According to r2SCAN meta-GGA, F5PbY (C2/c) has a density of 6.63 g/cc, a formation energy ΔE_cp relative to the most competing phases of 20 meV atom⁻¹ and a cohesive energy per atom of 5.28 eV per atom. According to r2SCAN meta-GGA, AgCuHgS4Sn (I-4) has a volume per atom of 22.9 Å³/atom. At the the study of adsorption in HSE06 (starting from r2SCAN's structures) level, the (31-2) C4Ta2V3 surface (C2/m) shows a HSE06 adsorption energy of O of -1.067 eV. According to r2SCANh, Bi12InO48Sc11 (C2) has a net magnetization of 0.00 μB per atom. According to r2SCAN, against HSE06's band edges, a rubidium-for-strontium substitution (Rb_Sr) in ordered Ba0.25Sr0.75O (Pm-3m) has an acceptor level position above E_v of 0.50 eV and a depth of the deepest CTL from the closest band edge of 0.50 eV. At the r2SCAN meta-GGA level, the (10-1) GaHf2Si surface (P21/m) shows a surface energy γ of 1.80 J/m2. At the PBEsol against the same mixture relaxed again level, Ba3Ge5 (Cmcm) (compare: mixture) shows a PBEsol decomposition energy ΔE_decomp (compound minus competing-phase mixture) of -27 meV atom⁻¹. According to RPBE, the (001) Cu9Sn2Y surface (P4/mbm) (remark: on the Cu side of (001), next to Cu) has an E_a(CO2(g) dissociative adsorption, RPBE) of 1.21 eV, a DFT-RPBE transition state energy for dissociative chemisorption of CO2 of 1.21 eV and a dissociative chemisorption energy of CO2 with fragments on neighbouring sites at the RPBE level of 0.86 eV. According to G₀W₀@r2SCAN (with r2SCAN's spin-orbit coupling added), Sr8As5Br (I-4) has a theoretical lowest direct G₀W₀ quasiparticle gap including SOC of 2.18 eV and a theoretical energy difference between the lowest direct and fundamental quasiparticle gaps (G₀W₀ including spin–orbit coupling) of 0.00 eV. At the r2SCAN meta-GGA level, HfSbZr (Cmce) (non-spin-polarized) shows a volume per atom of 22.3 Å³/atom. At the r2SCANh level, N27Sc18VY8 (C2/m) shows a volume per atom of 12.2 Å³/atom. At the r2SCAN meta-GGA level, the (01-18) surface of Hf2ZrN2 (R-3m) shows a WF of 2.76 eV. At the r2SCAN meta-GGA level, the (101) CaPtSn surface (Pnma) shows a surface energy γ of 0.83 J/m2. At the DD-r2SCANH with spin-orbit coupling level, AlSe6Y3 (Cmc21) shows an E_g^dir − E_g (DD-r2SCANH) of 0.02 eV. According to r2SCAN+rVV10, against HSE06's band edges, interstitial O in InAsSe3 (Cmc21) has a donor energy level below the bottom of the conduction band of 1.10 eV, an acceptor level position above E_v of 1.05 eV and a depth of the deepest CTL from the closest band edge of 0.17 eV. According to the study of doping limits (r2SCAN, against HSE06's band edges), BO6Sc3 (Pnma) has a p-type doping limit above the VBM of 1.38 eV and a CBM energy minus n-type Fermi-level pinning energy of 1.12 eV. At the r2SCAN+U level, MnNi6O8 (Cmmm) shows a shear modulus of 93 GPa and an elastic modulus of 237 GPa. At the r2SCAN meta-GGA level, NiTc2U (I4/mmm) shows a theoretical band-gap energy of 0.00 eV. At the HSE06 hybrid DFT level, Sr3Ga4O9 (R32) shows a theoretical band-gap energy of 4.08 eV. According to DFT (PBEsol), the (111) surface of V6GeSi (Pm-3) has a WF of 4.04 eV. At the B3LYP level, Ga31LuO48 (R3) shows a net magnetization of 0.00 μB per atom. At the r2SCAN meta-GGA level, B2C2Ca (I4/mcm) shows a density of 2.70 g/cc, a formation energy ΔE_cp relative to the most competing phases of -68 meV atom⁻¹ and a cohesive energy per atom of 6.36 eV per atom. According to r2SCAN with spin-orbit coupling, As2Ga2Sr (P63/mmc) (temperature: 300, doping: 20) has a transport effective mass of electrons for n = 10²⁰ cm⁻³ at room temperature of 0.24 m₀, a doping-optimized n-type power factor at room temperature for a 10 fs scattering time of 16.5 μW/(cm K²), a best-axis power factor S²σ at optimal electron doping at room temperature for a relaxation time of 10 fs of 29.3 μW/(cm K²), a transport effective mass of holes for p = 10²⁰ cm⁻³ at room temperature of 0.26 m₀, a p-type PF_max (300 K, τ = 10 fs) of 2.5 μW/(cm K²) and a best-axis power factor S²σ at optimal hole doping at room temperature for a relaxation time of 10 fs of 5.5 μW/(cm K²). At the r2SCAN meta-GGA level, Al8BiIn3P12 (P1) shows a r2SCAN-calculated ε_inf of 9.13.